DFT results

Within HSE06, a scheelite zirconium germanate(110) slab (outermost layer O, subsurface O and ZrGe, from the bulk band edges) is found to have an E_vac − E_CBM of 2.9 eV.